K3BSe3 (C2/c)
functional: r²SCAN+rVV10
avg. Bader vol. (K): 22.7 Å3
avg. Bader vol. (B): 9.0 Å3
avg. Bader vol. (Se): 43.9 Å3

VNi14Al (P4/mmm)
functional: r2SCAN
avg. Bader vol. (V): 9.1 Å3
avg. Bader vol. (Ni): 11.3 Å3
avg. Bader vol. (Al): 4.7 Å3

C6H10Ba2O12S2 (P21/m)
functional: r²SCAN+rVV10
avg. Bader vol. (Ba): 23.7 Å3
avg. Bader vol. (H): 2.8 Å3
avg. Bader vol. (C): 9.9 Å3
avg. Bader vol. (O): 16.6 Å3
avg. Bader vol. (S): 5.2 Å3

La4SiTe2Se (P2/m)
functional: r²SCAN+rVV10
avg. Bader vol. (La): 24.2 Å3
avg. Bader vol. (Si): 36.6 Å3
avg. Bader vol. (Te): 42.5 Å3
avg. Bader vol. (Se): 34.1 Å3

Cu5Se2S2 (Cm)
functional: r2SCAN
avg. Bader vol. (Cu): 12.6 Å3
avg. Bader vol. (Se): 23.7 Å3
avg. Bader vol. (S): 20.8 Å3

monazite-type yttrium orthophosphate
functional: r2SCAN
avg. Bader vol. (Y): 12.2 Å3
avg. Bader vol. (P): 2.7 Å3
avg. Bader vol. (O): 13.3 Å3

MgPd4Ag4 (I4/mmm)
functional: r2SCAN
avg. Bader vol. (Mg): 5.7 Å3
avg. Bader vol. (Pd): 17.4 Å3
avg. Bader vol. (Ag): 17.2 Å3

Sc3ZrSn2N2 (P3m1)
functional: r2SCAN
avg. Bader vol. (Sc): 10.7 Å3
avg. Bader vol. (Zr): 14.9 Å3
avg. Bader vol. (Sn): 29.9 Å3
avg. Bader vol. (N): 14.5 Å3

NbMnNiIr (Pmmm)
functional: r2SCAN
avg. Bader vol. (Nb): 12.7 Å3
avg. Bader vol. (Mn): 10.9 Å3
avg. Bader vol. (Ni): 12.4 Å3
avg. Bader vol. (Ir): 19.3 Å3

NbCr3Ga2C2 (P3m1)
functional: r2SCAN
avg. Bader vol. (Nb): 13.6 Å3
avg. Bader vol. (Cr): 9.9 Å3
avg. Bader vol. (Ga): 18.4 Å3
avg. Bader vol. (C): 10.4 Å3

Sr2TiPd3Sb4 (P-4m2)
functional: r2SCAN
avg. Bader vol. (Sr): 19.7 Å3
avg. Bader vol. (Ti): 13.5 Å3
avg. Bader vol. (Pd): 23.4 Å3
avg. Bader vol. (Sb): 28.8 Å3

CoSiC4O4F3 (Cmce)
functional: r²SCAN+U+rVV10
avg. Bader vol. (Co): 12.0 Å3
avg. Bader vol. (Si): 5.5 Å3
avg. Bader vol. (C): 10.6 Å3
avg. Bader vol. (O): 19.6 Å3
avg. Bader vol. (F): 17.6 Å3

CaYCu4 (Immm)
functional: r2SCAN
avg. Bader vol. (Ca): 13.7 Å3
avg. Bader vol. (Y): 16.3 Å3
avg. Bader vol. (Cu): 20.6 Å3

Mg5Ag6Zn (Immm)
functional: r2SCAN
avg. Bader vol. (Mg): 6.2 Å3
avg. Bader vol. (Ag): 27.5 Å3
avg. Bader vol. (Zn): 14.9 Å3

AgPb2Cl6 (P42/mnm)
functional: r²SCAN+rVV10
avg. Bader vol. (Ag): 17.3 Å3
avg. Bader vol. (Pb): 23.5 Å3
avg. Bader vol. (Cl): 32.7 Å3

NbZn16 (Cmcm)
functional: r2SCAN
avg. Bader vol. (Nb): 15.7 Å3
avg. Bader vol. (Zn): 14.4 Å3

La2Au4InAl3 (P-4m2)
functional: r2SCAN
avg. Bader vol. (La): 22.7 Å3
avg. Bader vol. (Au): 30.3 Å3
avg. Bader vol. (In): 20.1 Å3
avg. Bader vol. (Al): 9.9 Å3

MoMnPd4 (P4/mmm)
functional: r2SCAN
avg. Bader vol. (Mo): 13.8 Å3
avg. Bader vol. (Mn): 10.9 Å3
avg. Bader vol. (Pd): 16.1 Å3

Rb2WF8 (Imm2)
functional: r2SCAN
avg. Bader vol. (Rb): 25.9 Å3
avg. Bader vol. (W): 7.7 Å3
avg. Bader vol. (F): 14.4 Å3

Y2PO (Pmmn)
functional: r2SCAN
avg. Bader vol. (Y): 15.6 Å3
avg. Bader vol. (P): 33.5 Å3
avg. Bader vol. (O): 15.4 Å3

ZrAg2Zn9 (R-3m)
functional: r2SCAN
avg. Bader vol. (Zr): 16.6 Å3
avg. Bader vol. (Ag): 19.0 Å3
avg. Bader vol. (Zn): 14.2 Å3

RbNa2CeCl6 (R3)
functional: r²SCAN+U
avg. Bader vol. (Rb): 28.8 Å3
avg. Bader vol. (Na): 9.5 Å3
avg. Bader vol. (Ce): 20.8 Å3
avg. Bader vol. (Cl): 37.3 Å3

YAg5Al7 (Imm2)
functional: r2SCAN
avg. Bader vol. (Y): 17.0 Å3
avg. Bader vol. (Ag): 22.2 Å3
avg. Bader vol. (Al): 14.2 Å3

CsRbSnTe2Se (C2/m)
functional: r²SCAN+rVV10
avg. Bader vol. (Cs): 42.6 Å3
avg. Bader vol. (Rb): 31.3 Å3
avg. Bader vol. (Sn): 24.7 Å3
avg. Bader vol. (Te): 54.7 Å3
avg. Bader vol. (Se): 49.2 Å3